[HSE06 hybrid DFT] Si DB (back bonds: 2 Ge, 1 Si) near the HfO2/SiO2/Si0.75Ge0.25(001) interface (Si0.75Ge0.25 pseudomorphic to Si), 0.6 Å into the Si0.75Ge0.25 from interface 4, the lower (001) face of Si0.75Ge0.25 against SiO2, total charge 0, reaction: Si-H + HF → Si-F + H2 (remark: one path at one site in one model; the products have a lower arrangement; not checked against measurements): energy of the final configuration relative to an isolated uncharged passivated centre and one HF molecule in vacuum = -0.11 eV
[HSE06//r2SCAN+rVV10] HCl/α-Al2O3(0001) adsorption system (15.3 molecules nm⁻², initially clean surface), removal of one surface atom as AlCl3(g), 1.37 nm² slab cell (remark: not checked against measurements; a rebuilt layer, which a real surface needn't reach; an upper bound): minimum removal energy over the sites sampled, any ligands coming from the surface = 0.02 eV
[r2SCAN+rVV10] hydroxylated wurtzite ZnO(0001) (5.6 bridging OH/nm²) with 0.9 OH/nm² exchanged for Cl, 1.08 nm² slab cell (remark: a rebuilt layer, which a real surface needn't reach; from a provisional projection; the polar slab has an unscreened field): avg. ICOHP (Zn–O back bonds, intact), before modification, surface Zn binding 1 added Cl = -1.95 eV, ⟨ICOHP⟩ of intact Zn–O backbonds, after modification, surface Zn with 1 added Cl = -2.08 eV
[LAK on r2SCAN geometries] amorphous multicomponent oxide with In, Ga and Zn cations in a mole ratio of 2:1:1, H atom (neighbours Ga at 1.78 Å (which has 2 O), Zn at 1.80 Å (3 O), In at 2.23 Å (5 O); nearest O at 2.67 and 2.79 Å) at an O vacancy holding one H (charge 0; as H on metal; the missing O was bonded to 1 In, 1 Ga and 1 Zn; nearest metals Zn at 2.0 Å, Ga at 2.2 Å, In at 2.2 Å, Ga at 3.0 Å and Zn at 3.5 Å) (remark: a learned potential made the glass; the structure isn't a minimum in HSE06; it may ionize in a larger cell; this form is never the stable one in HSE06): s-orbital spin population in the atom's PAW sphere = 0.019 electrons
[ωB97X-D3(BJ)] gaseous P(OH)3, name: trihydroxyphosphine: q_Hirshfeld(P) = 0.28 e, minimum q_Hirshfeld among the OH ligands = -0.11 e, maximum Hirshfeld charge among the hydroxo ligands = -0.08 e
[transition-state theory on CCSD(T)//PBE0-D3(BJ)] gas-phase reaction Co(acac)(CO)2 + H2 → CoH(CO)2 + Hacac, acac: acetylacetonato (remark: not checked against measurements; the saddle lies below the separated products; a ground state's spin is unsure; a large T1 diagnostic; oxidative addition wasn't searched): common logarithm of the pseudo-unimolecular rate constant in s⁻¹ at 200 °C with the co-reactant at 100 Pa = -10.0, common logarithm of the pseudo-unimolecular rate constant in s⁻¹ at 300 °C with the co-reactant at 100 Pa = -6.4, common logarithm of the pseudo-unimolecular rate constant in s⁻¹ at 400 °C with the co-reactant at 100 Pa = -4.1
[LAK with a full core hole on r2SCAN geometries] low-density amorphous structure of InGaZnO4 at 5.53 grams per cubic centimetre, O atom (neighbours Zn at 1.98 Å (which has 4 O), In at 2.11 Å (6 O), In at 2.13 Å (6 O), Zn at 2.19 Å (5 O)), sample 1, generated by quenching, no defect introduced, smeared by 1 eV, energy axis anchored to the peak position measured for ZnO (remark: such values missed their lab check; a learned potential made the glass): oxygen K-edge XAS onset (0.25 Mb cross-section threshold) = 531.41 eV, center of gravity of the O K-edge absorption from 528 to 548 eV = 538.32 eV, photon energy of the 1st of 2 absorption maxima at the oxygen K edge = 533.4 eV, O K-edge absorption peak energy (2nd of 2 peaks) = 537.9 eV
[r2SCAN + Boltzmann transport with a constant relaxation time] Cr3Si-type Nb3Os, at the r2SCAN equilibrium geometry (remark: this method missed its lab check on Hall coefficients for a constant mean free path): low-field ordinary Hall constant at 295 K (positive if hole-like) = -0.022 ×10⁻¹⁰ m³/C
[HSE06 hybrid DFT] wurtzite GaN in P63mc, Fe migration by the vacancy mechanism, path: the lowest for long-range travel within one plane, on Ga's site, paired with a vacancy of Ga, charge -3 (remark: a rival form or path lies close; the supercell may bias an open shell's anisotropy; not checked against measurements): slope of migration energy vs. tensile biaxial strain in the (001) plane = 108 meV/%, (∂Em/∂ε)_min over orientations, uniaxial stress along [100], tension positive = -10 meV/%, maximum strain derivative of the migration barrier over orientations, uniaxial stress along [100] (tensile strain positive) = 131 meV/%
[LAK on r2SCAN+rVV10 geometries] 2H-phase MoS2 (P63/mmc) with 4.17% Ta-for-Mo substitution (dopant concentration 7.7×10²⁰ cm⁻³), periodically doped bulk layered solid, neutral dopants, cell held at the pristine r2SCAN+rVV10 size and shape, no spin-orbit interaction (remark: the same calculation in HSE06 missed its lab check): theoretical energy gap change of the dopant-free host with an equal number of holes in a homogeneous neutralizing background = 0.005 eV, hole optical mass in the jellium-doped pure host at equal carrier density = 0.855 mₑ, unscreened intraband plasma energy ħω_p of the undoped host cell charged with an equal number of holes in jellium = 1.11 eV
[rev-vdW-DF2//r2SCAN+rVV10] clean TiN(100), MoO2Cl2 adsorbed on a full inhibitor layer of butylamine (bound by BuNH2 → C4H10N* + ½ H2; 5.6 per nm²), in-plane cell area 1.78 nm² (remark: not checked against measurements; it binds more strongly between the inhibitors): adsorption energy for molecular (undissociated) adsorption, negative if favourable = -0.55 eV
[CCSD(T)//ωB97X-D3(BJ)] the gas-phase ion-pair formation e⁻ + AlMe(PH3) → Al(PH3)⁺ + CH3⁻ + e⁻ (remark: not checked against measurements): thermodynamic energy threshold E_thr at 0 K = 8.22 eV